Simulation summary

HSE06 on r²SCAN geometries run on amorphous InGaZnO4 of low density (4.75 g/cm³), O atom (bonded to 1 In and 3 Zn at 1.90 to 2.27 Å), defect-free, quenched sample 5 (remark: such values missed their lab check; a learned potential made the glass) finished: C_Q(¹⁷O) = -1.25 MHz